[r2SCAN+rVV10] clean Si(001)-2x1 with its in-plane lattice constant changed by −1.5%, reaction BH3(g) → BH2* + H* (dissociative adsorption) at the two atoms of one dimer (bare Si and bare Si), 2.29 nm² supercell: d_B-Si (new bond, final state) = 1.94 Å, d_H-Si (new bond, final state) = 1.50 Å